Simulation summary

Calculations on InZr2S4 (P2/m) with r²SCAN yield a net spin moment of 0.0 μ_B/atom.